DFT results

| compound | space group | case | method | result |
|---|---|---|---|---|
| WMo3Co4 | P-6m2 | - | r2SCAN | spin polarisation near the Fermi level -20.50 % |
| Ba$_{2}$SrTiMoO$_{8}$ | R3m | - | HSE06 | calculated band gap 4.25 eV |
| Hf2Ti2C3N | R-3m | (11-20) surface, 4.7 Å film | PET-OMAD-S (machine-learned potential) | surface energy 3.67 J/m² |
| Ni$_{3}$Sn$_{2}$Sb$_{2}$ | C2/m | (001) surface, film 15.3 angstroms in thickness | PBEsol | work function 4.47 eV |